HfTiO4 (P21212) by revPBE -> theoretical lowest direct band-gap energy E_dir 2.724 eV
baddeleyite-type hafnium(IV) oxide, (010) face, 7.7 Å film by DFT-PBEsol -> conduction band minimum below the vacuum level 1.76 eV [experimental value: HfO2 (phase not stated): electron affinity = 2.5 eV]
hexagonal lead monosulfide (P6₃mc) by DFT-HSE06 -> theoretical band gap 0.94 eV [experimental value: PbS (NaCl type, Fm-3m): band gap = 0.42 eV (300 K, direct)]
W4NbMoC6 (Cm) by DFT-r2SCAN -> formation enthalpy -0.22 eV atom⁻¹
tetragonal CCOC (I4/mmm), (100) face, 9.6 Å film by DFT-PBE -> DOS near EF (about ±0.2 eV) 0.219 states/eV per atom
wurtzite aluminum monophosphide, (112̄0) face, 11.6 Å film by PBE+D3 (remark: doubtful: it includes the strain energy of another functional's geometry) -> surface energy γ 1.03 J/m²
cubic Ag₄Br₃Cl (P4̄3m) by r2SCAN+D3(BJ) -> atomic volume 28.9 Å^3/atom
hexagonal HfWN₂ (P6̄m2), (112̄0) face, 4.4 Å film by DFT-PBE -> work function φ 4.01 eV